Computed values

GGA-PBEsol predicts that CuPt-ordered InP$_{0.5}$As$_{0.5}$ has a bulk modulus of 59 GPa.
LAK predicts that Ir3Te5Se (Cm) has a volume per atom of 24.5 Å³/atom.
rev-vdW-DF2 gives Ba2ZrTiO6 (P4/mmm) (at 8 GPa) a volume per atom of 13.5 Å³/atom.
PET-MAD-S 1.6 (machine-learned potential) predicts that TaN (P6$_{3}$/mmc, No. 194) (remark: without LO-TO splitting) has an ω$_{max}$(Γ) of 673 1/cm.
MACE-MPA-0 (machine-learned potential) predicts that LaNi4Zn (P-6m2) has a volume per atom of 15.0 Å³/atom.
As measured, unstrained GaN (wurtzite, P63mc) has a band gap of 3.5 eV (300 K). MS2 gives wurtzite GaN (P63mc) (+1.8% shear strain between [0001] and [11-20]) a theoretical band gap of 1.78 eV.
GGA-PBE gives a 2D slab of ZrSSe (both in-plane lattice constants changed by +0.5%) a theoretical band gap of 0.79 eV.
HSE06 gives ordered Sn$_{0.125}$Ge$_{0.125}$Si$_{0.75}$ (R3m, No. 160) (at 2 GPa) a theoretical band gap of 0.79 eV.
HSEsol gives Pb$_{2}$GeSe$_{3}$ (P3m1, No. 156) (ordered P3m1 structure with 17% unlike-atom pairs) (remark: doubtful: the cells may differ in a second way, such as a distortion that only some of them made, so their differences needn't come from the stated change) a theoretical band gap of 0.29 eV.
PET-OMAD-S (machine-learned potential) predicts that orthorhombic perovskite BaPbO$_{3}$ (+1% strain applied along the [100] axis) (remark: without LO-TO splitting) has an ω$_{max}$(Γ) of 571 1/cm.
LDA gives Al$_{3}$P$_{2}$As (P3m1, No. 156) (+2.4% biaxial strain parallel to (0001)) an electron effective mass of 0.32 mₑ.
SevenNet-0 (machine-learned potential) gives BaPbZr2O6 (Pmm2) a bulk modulus of 128 GPa.
r²SCAN predicts that Ti$_{2}$TaVSi$_{4}$ (Pmm2, No. 25) (+1.5% biaxial strain parallel to (001)) has a DOS within ~0.2 eV of E$_{F}$ of 0.436 states/eV per atom.
PBE+D3(BJ) gives WMoS4 (P-6m2) (-1% uniaxial strain along [1-100]) an a-axis length of 3.129 Å, a c lattice constant of 12.12 Å, a density of 6.555 g/cm^3, a mean distance to the closest neighbouring atom of 2.395 Å, a minimum first-shell coordination distance d$_{min}$ of W of 2.399 Å and a maximum first-shell bond length around tungsten of 2.407 Å.
PBE0@PBE predicts that a 2D slab of PbBr$_{2}$ has a VBM depth below vacuum of 7.97 eV.
r2SCAN+rVV10 predicts that ordered Zr$_{0.5}$Hf$_{0.5}$O$_{2}$ (I$\bar{4}$m2, No. 119) (same cell size and shape as ZrTiO$_{4}$) has a theoretical band gap of 4.77 eV.
GGA-PBEsol predicts that ordered PbZr$_{0.5}$Hf$_{0.5}$O$_{3}$ (Amm2, No. 38) has an electron effective mass of 0.32 mₑ.
GGA-PBEsol gives Ir$_{2}$Se$_{3}$ (Pbcn, No. 60) (+3% biaxial strain parallel to (001)) (remark: doubtful) a strain energy of 25.19 meV atom⁻¹.
GFN1-xTB (tight binding) predicts that Ga$_{5}$InN$_{6}$ (P3m1, No. 156) (+1% biaxial strain parallel to (0001)) has a strain energy of 1.620 meV atom⁻¹ and a mean in-plane normal stress in the tension-positive convention of 1.878 GPa.
PBE+D3(BJ) predicts that Bi$_{2}$Te$_{3}$ (R$\bar{3}$m, No. 166) ((0001) plane strained biaxially by +2.4%, remaining dimensions unchanged) has a mean distance to the closest neighbouring atom of 3.134 Å, a minimum first-shell coordination distance d$_{min}$ of Te of 3.097 Å and a maximum first-shell bond length around tellurium of 3.279 Å.
GGA-PBE gives Ca$_{2}$BiNbO$_{6}$ (I4/m, No. 87) (same cell size and shape as Sr$_{2}$BiNbO$_{6}$) a directional harmonic mean hole mass ⟨1/m$_{h}$*⟩⁻¹ of 0.452 mₑ.
PET-OMAD-S (machine-learned potential) predicts that WMo$_{2}$N$_{3}$ (P$\bar{3}$m1, No. 164) has a c$_{44}$ of 291.9 GPa.
LDA predicts that In2AlN3 (P-3m1) (at 8 GPa) has a volume per atom of 10.5 Å³/atom.
GGA-PBE predicts that SnCd$_{2}$Se$_{3}$ (I4/mmm, No. 139) ((100) plane strained biaxially by +2.4%, remaining dimensions unchanged) has a mean distance to the closest neighbouring atom of 2.909 Å, a minimum first-shell coordination distance d$_{min}$ of Se of 2.879 Å and a maximum first-shell bond length around selenium of 3.031 Å.
GGA-PBE gives Co$_{2}$In$_{3}$Si (Fd$\bar{3}$m, No. 227) a theoretical k-mesh bandgap (can be wider than the actual bandgap, values under 0.1 eV given as 0) of 0.00 eV.
r²SCAN predicts that Fe$_{2}$Pt$_{2}$PdNi$_{3}$ (Pmm2, No. 25) has a DOS within ~0.2 eV of E$_{F}$ of 0.584 states/eV per atom, a spin polarization P close to the Fermi level of -54.66 % and a largest atomic spin magnetic moment of 3.365 μ_B.
r²SCAN predicts that Si$_{3}$C (P$\bar{4}$m2, No. 115) (+3.6% biaxial strain parallel to (001)) has a DOS within ~0.2 eV of E$_{F}$ of 0.050 states/eV per atom, a strain energy of 28.11 meV atom⁻¹ and a mean in-plane normal stress in the tension-positive convention of 8.237 GPa.
GGA-PBE predicts that a 2D slab of InAsSTe$_{2}$ has a mean distance to the closest neighbouring atom of 2.778 Å, a thickness t measured between outermost atomic centres of 6.651 Å, an a-axis length of 4.065 Å and a mean distance d$_{avg}$ of the 3 nearest atoms from the As site of 2.602 Å.
GGA-PBEsol predicts that Ta$_{3}$As$_{5}$ (Pmmm, No. 47) (at 8 GPa) has a theoretical band gap of 0.00 eV.
PET-MAD-S 1.6 (machine-learned potential) gives TaSiC$_{2}$ (P3m1, No. 156) a c$_{44}$ of 86.63 GPa, a ν$_{H}$ of 0.272, a speed of sound (longitudinal, polycrystalline) of 6.728 km s⁻¹, a v$_{t}$ (polycrystal) of 3.763 km s⁻¹ and a Debye temperature (elastic) of 541.1 K.
LDA gives Ag$_{2}$In (P6$_{3}$/mmc, No. 194) a DOS within ~0.2 eV of E$_{F}$ of 0.265 states/eV per atom.
MS2 predicts that BaAl$_{2}$TiO$_{6}$ (R32, No. 155) (remark: doubtful: it includes the strain energy of another functional's geometry) has an enthalpy of formation of -2.84 eV per atom.